{"formula": "tantalum nitride", "sg": "#187", "case": "WC-type crystal, [0001] shear loading on (11-20), cell otherwise free to relax", "xc": "DFT (r2SCAN)", "length of the most stretched Ta–N bond at 0% shear strain [Å]": 2.226, "length of the most stretched Ta–N bond at 1.4% shear strain [Å]": 2.239, "length of the most stretched Ta–N bond at 3.5% shear strain [Å]": 2.261, "length of the most stretched Ta–N bond at 7% shear strain [Å]": 2.301, "length of the most stretched Ta–N bond at 10.5% shear strain [Å]": 2.345, "length of the most stretched Ta–N bond at 14% shear strain [Å]": 2.393}